Simulation summary

1. hexagonal MnAl5 in P-62m, neutral missing aluminum atom (v(Al)) (next to 10 Al and 2 Mn), cell size N_atoms = 36: DFT-r2SCAN (remark: doubtful) avg. 1NN radial relaxation around the defect (+ outward, − inward) -0.039 Å, maximum host-atom displacement Δr_max 0.180 Å
2. Sr3Pt7Au2 in C2/m, neutral Pt vacancy (6-fold site), 36-atom cell: DFT-r2SCAN avg. 1NN radial relaxation around the defect (+ outward, − inward) 0.033 Å, maximum host-atom displacement Δr_max 0.079 Å
3. rhombohedral Pt2Cu2Al in R-3m, neutral missing aluminum atom (v(Al)), cell size N_atoms = 35: DFT-r2SCAN avg. 1NN radial relaxation around the defect (+ outward, − inward) -0.020 Å, maximum host-atom displacement Δr_max 0.056 Å
4. trigonal Ag8Cu in P-3m1, neutral copper-on-silver antisite defect (Cu(Ag)) (site 4 of 4), cell size N_atoms = 36: DFT-r2SCAN avg. 1NN radial relaxation around the defect (+ outward, − inward) -0.034 Å, maximum host-atom displacement Δr_max 0.087 Å
5. rhombohedral Ti5Ga2N3 in R-3m, neutral missing titanium atom (v(Ti)) (site 2 of 3), cell size N_atoms = 40: DFT-r2SCAN avg. 1NN radial relaxation around the defect (+ outward, − inward) 0.078 Å, maximum host-atom displacement Δr_max 0.089 Å
6. tetragonal ScPtPdZn in I-4m2, neutral missing scandium atom (v(Sc)), cell size N_atoms = 32: DFT-r2SCAN avg. 1NN radial relaxation around the defect (+ outward, − inward) -0.070 Å, maximum host-atom displacement Δr_max 0.122 Å
7. tetragonal La2MnIr3Si4 in P-4m2, neutral missing silicon atom (v(Si)) (site 2 of 3), cell size N_atoms = 30: DFT-r2SCAN avg. 1NN radial relaxation around the defect (+ outward, − inward) -0.059 Å, maximum host-atom displacement Δr_max 0.061 Å
8. W5Mo3 in Pmm2, neutral W vacancy (site 1 of 5), 32-atom cell: DFT-r2SCAN avg. 1NN radial relaxation around the defect (+ outward, − inward) -0.027 Å, maximum host-atom displacement Δr_max 0.032 Å
9. hexagonal Cd3S2Te in P6_3mc, neutral cadmium-on-tellurium antisite defect (Cd(Te)), cell size N_atoms = 48: DFT-r2SCAN avg. 1NN radial relaxation around the defect (+ outward, − inward) 0.026 Å, maximum host-atom displacement Δr_max 0.144 Å
10. trigonal TiPt4Se5Te5 in P3m1, neutral missing tellurium atom (v(Te)) (site 3 of 5), cell size N_atoms = 45: r2SCAN+D3(BJ) avg. 1NN radial relaxation around the defect (+ outward, − inward) -0.088 Å, maximum host-atom displacement Δr_max 0.209 Å
11. monoclinic InGa5AlSb7 in Cm, neutral missing gallium atom (v(Ga)) (site 5 of 5), cell size N_atoms = 28: DFT-r2SCAN avg. 1NN radial relaxation around the defect (+ outward, − inward) -0.253 Å, maximum host-atom displacement Δr_max 0.397 Å
12. Ga4Al4Se7S in P3m1, neutral Se-on-Ga antisite (site 1 of 4), 48-atom cell: r2SCAN+D3(BJ) avg. 1NN radial relaxation around the defect (+ outward, − inward) 0.233 Å, maximum host-atom displacement Δr_max 0.481 Å
13. orthorhombic Sc4AgAl3 in Pmmm, neutral scandium-on-aluminum antisite defect (Sc(Al)) (site 1 of 2), cell size N_atoms = 32: DFT-r2SCAN avg. 1NN radial relaxation around the defect (+ outward, − inward) 0.087 Å, maximum host-atom displacement Δr_max 0.163 Å
14. tetragonal Na4NpO5 in I4/m, neutral missing oxygen atom (v(O)) (6-fold site), cell size N_atoms = 30: DFT-PBEsol avg. 1NN radial relaxation around the defect (+ outward, − inward) 0.066 Å, maximum host-atom displacement Δr_max 0.149 Å
15. tetragonal Ta8W in I4/mmm, neutral missing tantalum atom (v(Ta)) (8-fold site), cell size N_atoms = 27: DFT-r2SCAN avg. 1NN radial relaxation around the defect (+ outward, − inward) -0.110 Å, maximum host-atom displacement Δr_max 0.133 Å
16. orthorhombic Ru3Rh2CoAl6 in Immm, neutral missing rhodium atom (v(Rh)), cell size N_atoms = 24: DFT-r2SCAN avg. 1NN radial relaxation around the defect (+ outward, − inward) -0.010 Å, maximum host-atom displacement Δr_max 0.019 Å